Simulation summary

r²SCAN predicts that monoclinic Ca₂Nb₂O₇ [Cc] has a maximum thickness-shear electromechanical coupling coefficient k² of 23.1 %, a maximum effective transverse piezoelectric coefficient e31,f of 5.32 C/m2 and a max. harvester FoM e31,f²/ε of 33.8 GPa.
r²SCAN predicts that hexagonal LiSrAsO₄ [P6₃] has a maximum thickness-shear electromechanical coupling coefficient k² of 0.3 %, a maximum effective transverse piezoelectric coefficient e31,f of 0.21 C/m2 and a max. harvester FoM e31,f²/ε of 0.5 GPa.
r²SCAN+U gives orthorhombic CaGeN₂ [P2₁2₁2₁] a maximum thickness-shear electromechanical coupling coefficient k² of 19.2 %, a maximum effective transverse piezoelectric coefficient e31,f of 2.45 C/m2, a max. harvester FoM e31,f²/ε of 38.5 GPa and a figure of merit for sensing in a substrate-clamped film of 15.7 GV/m.
r²SCAN gives KMgPO4 [P21] a maximum thickness-shear electromechanical coupling coefficient k² of 11.3 %.